DFT results

SnNbVS$_{6}$ [Cm], nanosheet, layer number N = 1 by r2SCAN → electronic density of states near the Fermi level (within about 0.2 eV) 0.217 states/eV per atom, spin polarization near the Fermi level 30.20 %, maximum spin magnetic moment on a single atom 1.323 Bohr magnetons
VSe2 [P-3m1], sheet, 2 layers by PBEsol → electronic density of states near the Fermi level (within about 0.2 eV) 0.767 states/eV per atom, maximum spin magnetic moment on a single atom 0.001 Bohr magnetons
ordered PtGe$_{0.5}$Si$_{0.5}$, (100) thin film, ca. 7 Å thick, in the ordered crystal's own setting, outermost Ge sites occupied by Pb by PBE → electronic density of states near the Fermi level (within about 0.2 eV) 0.410 states/eV per atom
bcc elemental iron [Im$\bar{3}$m] by LDA → electronic density of states near the Fermi level (within about 0.2 eV) 0.984 states/eV per atom, Fermi-surface average of v$_{F}$ 4.140 10⁵ m/s, spin polarization near the Fermi level 40.72 %, maximum spin magnetic moment on a single atom 2.049 Bohr magnetons; vs experiment: ordered moment 2.22 μB (bcc, for Fe, polarised neutron diffraction)
ordered Ta$_{0.5}$Nb$_{0.5}$C(100) slab [C2/m], 15.7 Å slab by PBE (remark: doubtful) → electronic density of states near the Fermi level (within about 0.2 eV) 0.365 states/eV per atom
TiCu2 [Cmcm], (001) surface, 10.9 Å film by PBEsol → electronic density of states near the Fermi level (within about 0.2 eV) 0.714 states/eV per atom
Ag [C2/m], (100) surface, 7.3 Å film by PBE → electronic density of states near the Fermi level (within about 0.2 eV) 0.321 states/eV per atom
TiIrO$_{4}$(010) slab [Cmmm], 6.5 Å slab by PBEsol → electronic density of states near the Fermi level (within about 0.2 eV) 0.613 states/eV per atom
HfMoN$_{2}$ [P$\bar{6}$m2] by PBEsol → electronic density of states near the Fermi level (within about 0.2 eV) 0.280 states/eV per atom, Fermi-surface average of v$_{F}$ 2.327 10⁵ m/s, modulus of rigidity (Hill average) 194.9 GPa, aggregate Young's modulus Y (VRH) 484.2 GPa, c$_{11}$ 550.6 GPa, c$_{12}$ 181.7 GPa
CsCl-type PdCu(110) slab, 18.8 Å slab by PBE (remark: doubtful) → electronic density of states near the Fermi level (within about 0.2 eV) 0.629 states/eV per atom
RhCoAl$_{2}$(110) slab [P4/mmm], 4.2 Å slab by PBE → electronic density of states near the Fermi level (within about 0.2 eV) 0.885 states/eV per atom, maximum spin magnetic moment on a single atom 0.817 Bohr magnetons
La$_{2}$Pd$_{2}$Cd(101) slab [P4/mbm], 3.5 Å slab by r2SCAN+rVV10 (remark: doubtful) → electronic density of states near the Fermi level (within about 0.2 eV) 0.704 states/eV per atom
Ni$_{2}$GaSb [Pmn2$_{1}$] by PBE → electronic density of states near the Fermi level (within about 0.2 eV) 0.319 states/eV per atom
NbSeTe [P$\bar{3}$m1], nanosheet, 3L by r2SCAN → electronic density of states near the Fermi level (within about 0.2 eV) 0.945 states/eV per atom
tungsten silicide, (110) thin film, slab thickness of about 11 Å by PBEsol → electronic density of states near the Fermi level (within about 0.2 eV) 0.473 states/eV per atom
rock-salt scandium monocarbide [Fm$\bar{3}$m] by WC → electronic density of states near the Fermi level (within about 0.2 eV) 0.710 states/eV per atom, Fermi-surface average of v$_{F}$ 5.655 10⁵ m/s
ThS [Fm-3m] by r2SCAN+SOC → electronic density of states near the Fermi level (within about 0.2 eV) 0.621 states/eV per atom
sodium thallide, (001) thin film, slab thickness of about 8 Å by PBEsol → electronic density of states near the Fermi level (within about 0.2 eV) 0.666 states/eV per atom
SnCuO2 [P4mm], sheet, 2 layers by PBE+D3 → electronic density of states near the Fermi level (within about 0.2 eV) 0.249 states/eV per atom
PdAuSn$_{8}$ [C222] by r2SCAN → electronic density of states near the Fermi level (within about 0.2 eV) 0.342 states/eV per atom
Sn$_{2}$GePb(11$\bar{2}$0) slab [P3m1], 6.9 Å slab by LDA → electronic density of states near the Fermi level (within about 0.2 eV) 0.337 states/eV per atom
VSnS2Se2 [C2/m] by PBE+D3(BJ) → electronic density of states near the Fermi level (within about 0.2 eV) 0.559 states/eV per atom, spin polarization near the Fermi level 48.31 %, maximum spin magnetic moment on a single atom 0.914 Bohr magnetons
α-AgF2 [Pbca], sheet, 1 layer by PBE+D3 → electronic density of states near the Fermi level (within about 0.2 eV) 0.852 states/eV per atom
LaCu2In, (110) film, about 7 Å thick, with Pd for the outermost In by r2SCAN → electronic density of states near the Fermi level (within about 0.2 eV) 0.453 states/eV per atom
NbW$_{2}$(010) slab [Cmmm], 9.1 Å slab by RPBE → electronic density of states near the Fermi level (within about 0.2 eV) 0.780 states/eV per atom
Ta$_{2}$WSi$_{6}$ [C222] by r2SCAN → electronic density of states near the Fermi level (within about 0.2 eV) 0.263 states/eV per atom
Ta2WMoSi8 [Cmm2], (010) surface, 8.0 Å film by PBEsol → electronic density of states near the Fermi level (within about 0.2 eV) 0.500 states/eV per atom
ordered In$_{0.8}$Ga$_{0.2}$Sb [R3m] by r2SCAN (remark: doubtful) → electronic density of states near the Fermi level (within about 0.2 eV) 0.023 states/eV per atom
L12 Fe$_{3}$Ni by PBE → electronic density of states near the Fermi level (within about 0.2 eV) 1.371 states/eV per atom, Fermi-surface average of v$_{F}$ 2.516 10⁵ m/s, spin polarization near the Fermi level 10.66 %, maximum spin magnetic moment on a single atom 1.982 Bohr magnetons
D022 VNi$_{3}$ [I4/mmm] by r2SCAN → electronic density of states near the Fermi level (within about 0.2 eV) 0.616 states/eV per atom, Fermi-surface average of v$_{F}$ 2.906 10⁵ m/s
WGeSi [Fmm2], (010) surface, 20.9 Å film by LDA → electronic density of states near the Fermi level (within about 0.2 eV) 0.464 states/eV per atom
dhcp aluminium(0001) slab, 7.0 Å slab by PBEsol (remark: doubtful) → electronic density of states near the Fermi level (within about 0.2 eV) 0.301 states/eV per atom